Calculated properties

gaseous Se(SiMe3), name: (trimethylsilyl)selenium / ωB97M-V//ωB97X-D3(BJ) / Se 4p component of the MO hosting the attached electron after geometry relaxation of the anion: 90 % / rms radius of the added electron's orbital at the anion equilibrium geometry: 1.7 Å
gaseous Se(NEtMe)(OH), name: (ethylmethylamido)(hydroxo)selenium / ωB97M-V//ωB97X-D3(BJ) / Se 4p component of the MO hosting the attached electron after geometry relaxation of the anion: 52 % / N 2p component of the MO hosting the attached electron after geometry relaxation of the anion: 20 % / O 2p component of the MO hosting the attached electron after geometry relaxation of the anion: 17 % / H 1s component of the MO hosting the attached electron after geometry relaxation of the anion: 4 % / rms radius of the added electron's orbital at the anion equilibrium geometry: 1.9 Å
gaseous Se(vinyl)Cl, name: chloro(vinyl)selenium / ωB97M-V//ωB97X-D3(BJ) / Se 4p component of the MO hosting the attached electron after geometry relaxation of the anion: 64 % / Cl 3p component of the MO hosting the attached electron after geometry relaxation of the anion: 30 % / rms radius of the added electron's orbital at the anion equilibrium geometry: 2.0 Å
gaseous Se(OH)(OEt), name: ethoxo(hydroxo)selenium / ωB97M-V//ωB97X-D3(BJ) / Se 4p component of the MO hosting the attached electron after geometry relaxation of the anion: 73 % / O 2p component of the MO hosting the attached electron after geometry relaxation of the anion: 23 % / rms radius of the added electron's orbital at the anion equilibrium geometry: 1.7 Å
gaseous SeH(NCO), name: hydrido(isocyanato)selenium / ωB97M-V//ωB97X-D3(BJ) / Se 4p component of the MO hosting the attached electron after geometry relaxation of the anion: 41 % / N 2p component of the MO hosting the attached electron after geometry relaxation of the anion: 31 % / O 2p component of the MO hosting the attached electron after geometry relaxation of the anion: 16 % / C 2p component of the MO hosting the attached electron after geometry relaxation of the anion: 6 % / rms radius of the added electron's orbital at the anion equilibrium geometry: 2.1 Å
gaseous Se(vinyl), name: vinylselenium / ωB97M-V//ωB97X-D3(BJ) / Se 4p component of the MO hosting the attached electron after geometry relaxation of the anion: 80 % / C 2p component of the MO hosting the attached electron after geometry relaxation of the anion: 19 % / rms radius of the added electron's orbital at the anion equilibrium geometry: 1.9 Å